With r2SCAN meta-GGA, we obtain for the 121Sb Mössbauer spectrum of PbSbO(PO₄) [P1̄, #2] an isomer shift against InSb (Sb) of -6.11 mm/s, a quadrupole coupling (Sb) of 19.44 mm/s, a field gradient Vzz (Sb) of -44.3 ×10²¹ V/m² and a field gradient's asymmetry (Sb) of 0.27.
Calculations on C₅H₆N₄O [P2₁, #4] with r2SCAN+rVV10 yield a bulk over shear modulus of 2.10, a longitudinal sound speed of 4.37 km/s, a transverse sound speed of 2.36 km/s, a mean sound speed of 2.63 km/s, a Debye temperature of 382 K and a minimum lattice thermal conductivity of 1.2 W/(m K).